Computed values

Hf2Ni2Sn in #136; DFT (r2SCAN); nearest neighbours (Ni–Ni): 2.51 Å; nearest neighbours (Hf–Ni): 2.62 Å; nearest neighbours (Ni–Sn): 2.78 Å
CsRbTcI6 in #149; r²SCAN+rVV10; nearest neighbours (Tc–I): 2.74 Å; nearest neighbours (Rb–I): 3.59 Å; nearest neighbours (Cs–I): 3.79 Å
Ba8Ge2P in C2/m; DFT (r2SCAN); nearest neighbours (Ba–P): 3.27 Å; nearest neighbours (Ba–Ge): 3.38 Å
Rb2Ag3PaBr12 in #166; r²SCAN+rVV10; nearest neighbours (Ag–Br): 2.60 Å; nearest neighbours (Pa–Br): 2.71 Å; nearest neighbours (Rb–Br): 3.54 Å
Tl2CuNiF6 in #123; r²SCAN+U; nearest neighbours (Cu–F): 2.00 Å; nearest neighbours (Ni–F): 2.00 Å; nearest neighbours (Tl–F): 2.83 Å
NaAgOsCl6 in P-31c; DFT (r2SCAN); nearest neighbours (Os–Cl): 2.35 Å; nearest neighbours (Na–Cl): 2.72 Å; nearest neighbours (Ag–Cl): 2.76 Å
C16H22O10Pb2 in #2; r²SCAN+rVV10; nearest neighbours (H–O): 0.99 Å; nearest neighbours (H–C): 1.09 Å; nearest neighbours (C–O): 1.25 Å; nearest neighbours (C–C): 1.39 Å; nearest neighbours (Pb–O): 2.38 Å
Cs8Ir3O8 in #12; r²SCAN+rVV10; nearest neighbours (Ir–O): 1.83 Å; nearest neighbours (Cs–O): 2.93 Å
Ce4O4Se3 in C2/m; DFT (r2SCAN); nearest neighbours (Ce–O): 2.33 Å; nearest neighbours (Se–Se): 2.80 Å
TlLaCdSe3 in #63; r²SCAN+rVV10; nearest neighbours (Cd–Se): 2.60 Å; nearest neighbours (La–Se): 3.01 Å; nearest neighbours (Tl–Se): 3.31 Å
Th2Rh6B in Fm-3m; DFT (r2SCAN); nearest neighbours (Rh–B): 2.12 Å; nearest neighbours (Th–Rh): 2.95 Å
YScCu10 in #47; DFT (r2SCAN); nearest neighbours (Cu–Cu): 2.43 Å; nearest neighbours (Sc–Cu): 2.77 Å; nearest neighbours (Y–Cu): 2.87 Å
Sc5Rh2 in Ibam; DFT (r2SCAN); nearest neighbours (Sc–Rh): 2.54 Å
C22H24N2O8 in P-1; r²SCAN+rVV10; nearest neighbours (H–O): 1.01 Å; nearest neighbours (C–H): 1.08 Å; nearest neighbours (C–O): 1.22 Å; nearest neighbours (C–N): 1.34 Å
C12H14Fe2N4O4S2 in #2; r²SCAN+rVV10; nearest neighbours (C–H): 1.08 Å; nearest neighbours (C–O): 1.15 Å; nearest neighbours (O–N): 1.16 Å; nearest neighbours (C–N): 1.17 Å; nearest neighbours (Fe–N): 1.62 Å; nearest neighbours (Fe–C): 1.76 Å
BaRu4As12 in #204; DFT (r2SCAN); nearest neighbours (Ru–As): 2.47 Å; nearest neighbours (Ba–As): 3.30 Å